DFT results

Within scalar-relativistic MP2, a free pair of neutral magnesium and xenon atoms (lowest-energy state found, classical scattering from the repulsive branch, as a function of c.m. collision energy) (remark: not checked against measurements) is found to have a momentum-transport cross section for collisions at 100 eV of 4.23 Å², a momentum-transport cross section for collisions at 300 eV of 2.38 Å², a momentum-transport cross section for collisions at 1000 eV of 1.19 Å² and a momentum-transport cross section for collisions at 3000 eV of 0.556 Å². Within scalar-relativistic CCSD(T), a free pair of neutral argon and niobium atoms (lowest-energy state found, classical scattering from the repulsive branch, as a function of c.m. collision energy) (remark: not checked against measurements) is found to have a momentum-transport cross section for collisions at 100 eV of 4.19 Å², a momentum-transport cross section for collisions at 300 eV of 2.49 Å², a momentum-transport cross section for collisions at 1000 eV of 1.25 Å² and a momentum-transport cross section for collisions at 3000 eV of 0.599 Å². Within scalar-relativistic MP2, a free pair of neutral phosphorus and tin atoms (lowest-energy state found, classical scattering from the repulsive branch, as a function of c.m. collision energy) (remark: not checked against measurements) is found to have a momentum-transport cross section for collisions at 100 eV of 4.00 Å², a momentum-transport cross section for collisions at 300 eV of 2.41 Å², a momentum-transport cross section for collisions at 1000 eV of 1.27 Å² and a momentum-transport cross section for collisions at 3000 eV of 0.608 Å². a free pair of neutral helium and iodine atoms (lowest-energy state found, classical scattering from the repulsive branch, as a function of c.m. collision energy) was studied in scalar-relativistic MP2 (remark: not checked against measurements), where its momentum-transport cross section for collisions at 100 eV equals 1.90 Å², its momentum-transport cross section for collisions at 300 eV equals 0.956 Å², its momentum-transport cross section for collisions at 1000 eV equals 0.378 Å² and its momentum-transport cross section for collisions at 3000 eV equals 0.141 Å². Within scalar-relativistic MP2, a free pair of neutral neon and cesium atoms (lowest-energy state found, classical scattering from the repulsive branch, as a function of c.m. collision energy) (remark: not checked against measurements; the basis may hold a barely bound electron too tightly) is found to have a momentum-transport cross section for collisions at 3000 eV of 0.498 Å². a free pair of neutral potassium and vanadium atoms (lowest-energy state found, classical scattering from the repulsive branch, as a function of c.m. collision energy) was studied in scalar-relativistic ωB97M-V (remark: not checked against measurements), where its momentum-transport cross section for collisions at 100 eV equals 3.36 Å², its momentum-transport cross section for collisions at 300 eV equals 1.92 Å², its momentum-transport cross section for collisions at 1000 eV equals 0.956 Å² and its momentum-transport cross section for collisions at 3000 eV equals 0.440 Å². Within scalar-relativistic ωB97M-V, a free pair of neutral helium and cesium atoms (lowest-energy state found, classical scattering from the repulsive branch, as a function of c.m. collision energy) (remark: not checked against measurements) is found to have a momentum-transport cross section for collisions at 100 eV of 2.07 Å², a momentum-transport cross section for collisions at 300 eV of 1.01 Å², a momentum-transport cross section for collisions at 1000 eV of 0.392 Å² and a momentum-transport cross section for collisions at 3000 eV of 0.146 Å². a free pair of neutral argon and lead atoms (lowest-energy state found, classical scattering from the repulsive branch, as a function of c.m. collision energy) was studied in scalar-relativistic r2SCAN (remark: not checked against measurements), where its momentum-transport cross section for collisions at 100 eV equals 4.93 Å², its momentum-transport cross section for collisions at 300 eV equals 2.95 Å², its momentum-transport cross section for collisions at 1000 eV equals 1.57 Å² and its momentum-transport cross section for collisions at 3000 eV equals 0.802 Å².